Simulation summary

We ran r²SCAN+rVV10 on SrCu [P63/mmc] and found that its net moment is 0.00 μB per atom. We ran r2SCAN on monoclinic YScO<sub>4</sub> [Cm, No. 8] and found that its depth of the self-trapped hole's level is 1.85 eV and its hole self-trapping energy is 0.685 eV. When the point defect O<sub>i</sub> in β1-Ni<sub>3</sub>Si is calculated with r2SCAN, the binding energy of one added O atom is -0.98 eV, the volume that one added O atom takes up is 12.4 Å³ and the change of the cell's net moment with one O atom added is 3.52 μB. We ran r2SCAN on tetragonal In<sub>3</sub>Hf<sub>2</sub>Mg<sub>3</sub> [P4/mmm, No. 123] and found that its density is 7.31 g/cm³, its energy above competing phases is 51 meV/atom, its cohesive energy is 3.27 eV/atom and its states at Fermi level is 0.49 per eV per atom.